DFT results

- HfZr5C6 (C2/m, #12): DFT (r2SCAN) volume per atom 13.0 Å³/atom